{"formula": "hexagonal TiNbGe", "sg": "#189", "xc": "HSE06", "calculated band gap [eV]": 0.00}
{"formula": "monoclinic CsLiMgO2", "sg": "#12", "xc": "MACE-MPA-0 (machine-learned potential)", "lowest optical phonon at the zone centre (negative if imaginary) [cm⁻¹]": 34.51}
{"formula": "CuAgZnSiTe4", "sg": "I-4", "xc": "PBEsol", "transverse speed of sound in a polycrystal [km/s]": 1.900, "elastic Debye temperature [K]": 210.2}
{"formula": "tetragonal ordered BaHf0.5Zr0.5N2", "sg": "#82", "xc": "SCAN", "volume [Å³/atom]": 19.2}